DFT results

Calculations on the TiC/o-ZrO2/TiC stack in short circuit ((001)-oriented Pca2_1 film, Ti-terminated (111) electrodes) (8 cation planes thick, rock-salt TiC strained to fit the film, abrupt single-domain model, polarization counted from cubic fluorite, at the interface that the polarization points toward) with r2SCAN+rVV10 (remark: not checked against measurements; the film became distorted at an interface; the film reconstructed here) yield an O(film)–Ti(electrode) contacts per unit interface area of 22.5 per nm², a length of the shortest contact between oxygen in the film and titanium in the electrode of 2.10 angstrom, a mean contact distance between the film's oxygen and the electrode's titanium atoms of 2.21 angstrom, a Zr(film)–Ti(electrode) contacts per unit interface area of 23.8 per nm², a length of the shortest contact between zirconium in the film and titanium in the electrode of 2.93 angstrom and a mean contact distance between the film's zirconium and the electrode's titanium atoms of 3.32 angstrom.

With r2SCAN+rVV10, we obtain for the TiN/o-HfO2/TiN stack in short circuit ((001)-oriented Pca2_1 film, Ti-terminated (111) electrodes) (8 cation planes thick, rock-salt TiN strained to fit the film, abrupt single-domain model, polarization counted from cubic fluorite, with 1/2 O removed for each outermost cation at its top interface, polarized toward the top interface, at the interface that the polarization points toward) (remark: not checked against measurements; the film reconstructed here) an O(film)–Ti(electrode) contacts per unit interface area of 11.5 per nm², a length of the shortest contact between oxygen in the film and titanium in the electrode of 2.08 angstrom, a mean contact distance between the film's oxygen and the electrode's titanium atoms of 2.21 angstrom, a Hf(film)–Ti(electrode) contacts per unit interface area of 28.0 per nm², a length of the shortest contact between hafnium in the film and titanium in the electrode of 2.86 angstrom and a mean contact distance between the film's hafnium and the electrode's titanium atoms of 3.21 angstrom.

With r2SCAN+rVV10, we obtain for the TiN/o-ZrO2/TiN stack in short circuit ((001)-oriented Pca2_1 film, Ti-terminated (111) electrodes) (8 cation planes thick, rock-salt TiN strained to fit the film, abrupt single-domain model, polarization counted from cubic fluorite, with 1/2 O removed and 1/2 F added for each outermost cation at its top interface, polarized toward the top interface, at the interface that the polarization points toward) (remark: not checked against measurements; the film reconstructed here) an O(film)–Ti(electrode) contacts per unit interface area of 11.3 per nm², a length of the shortest contact between oxygen in the film and titanium in the electrode of 2.04 angstrom, a mean contact distance between the film's oxygen and the electrode's titanium atoms of 2.16 angstrom, a F(film)–Ti(electrode) contacts per unit interface area of 3.8 per nm², a length of the shortest contact between fluorine in the film and titanium in the electrode of 2.07 angstrom and a mean contact distance between the film's fluorine and the electrode's titanium atoms of 2.15 angstrom.

With r2SCAN+rVV10, we obtain for a shorted capacitor of tetragonal (P4mm) BaTiO3 (001) on SrO-ended SrRuO3(001) and under TiN(001) (17 cation planes thick, ending in TiO2, cubic perovskite SrRuO3 and rock-salt TiN strained to fit the film, abrupt single-domain model, polarized away from the top interface, reached by spontaneous reversal from the opposite polarity, at the interface that the polarization points away from) (remark: not checked against measurements; the top electrode is strained by up to 6.1%) an O(film)–Ti(electrode) contacts per unit interface area of 12.7 per nm², a length of the shortest contact between oxygen in the film and titanium in the electrode of 2.01 angstrom, a mean contact distance between the film's oxygen and the electrode's titanium atoms of 2.03 angstrom, a Ti(film)–N(electrode) contacts per unit interface area of 6.4 per nm², a length of the shortest contact between titanium in the film and nitrogen in the electrode of 2.16 angstrom and a mean contact distance between the film's titanium and the electrode's nitrogen atoms of 2.16 angstrom.